First-principles data

[r2SCAN+U+rVV10] RbLiWBr6 (space group C2/c): conduction-band density-of-states effective mass = 3.6 m_e, 300 K effective density of conduction-band states N_C = 1.7e+20 cm^-3, gap to the next-higher conduction band in the same spin channel = 1.06 eV, hole effective mass = 9.8 m_e, m*_DOS,h = 10 m_e, valence band effective density of states N_v at 300 K = 8.1e+20 cm^-3
[r2SCAN meta-GGA] Ba3Al10GeO20 (space group C2/m): conduction-band density-of-states effective mass = 0.42 m_e, 300 K effective density of conduction-band states N_C = 6.9e+18 cm^-3, energy separation to the next conduction band = 1.40 eV, hole effective mass = 4.1 m_e, m*_DOS,h = 4.5 m_e, valence band effective density of states N_v at 300 K = 2.4e+20 cm^-3